Simulation summary

DFT (r2SCAN) predicts that RhCuZn3 (Cmcm) has a formation energy from the elements of -0.26 eV/atom.
DFT (r2SCAN) predicts that Pd5Zn (Cmmm) has an electric field gradient Vzz at Zn of 0.53 ×10²¹ V/m², a Zn quadrupolar asymmetry parameter ηQ of 0.28, an absolute value of eQV_zz/h at the zinc nucleus of 1.57 MHz and a frequency of the uppermost Zn NQR line of 0.464 MHz.
r2SCAN+rVV10 gives PbSn2As2 (R-3m) a reflectivity for light of wavelength 450 nm of 75 %, a reflectivity for light of wavelength 550 nm of 75 %, a reflectivity for light of wavelength 633 nm of 73 % and a reflectivity for light of wavelength 650 nm of 72 %.
DFT (r2SCAN) gives BaCaCuGeSi2 (Fmmm) a n(Ge 4p) per atom summed over filled states of 3.6, a germanium 4p band centre (filled states only, Fermi level at zero) of -2.66 eV, a n(Si 3p) per atom summed over filled states of 3.4 and a silicon 3p band centre (filled states only, Fermi level at zero) of -2.99 eV.